Simulation summary

1. initially bare Si(100), with buckled dimers (p(2×2)), after adding 13.5 F per nm², one impact of a neutral 25 eV Kr atom, incident along the normal, on a line that passes 0.72 Å from F 1.0 Å above the top and 1.81 Å from Si 0.2 Å below the top, slab at 0 K: r2SCAN molecular dynamics (remark: not checked against measurements; a longer run might end differently; one trajectory, not a mean) number of the slab's original bonds that stay broken between surviving atoms after relaxing 3, count of newly formed bonds among the remaining slab atoms after relaxation 2